| formula | space group | functional | remark | ΔH<sub>f</sub> [eV atom⁻¹] |
|---|---|---|---|---|
| Al2 N1 P5 Si2 Sr2 | P1 | TPSS | doubtful: it includes the strain energy of another functional's geometry | -0.74 |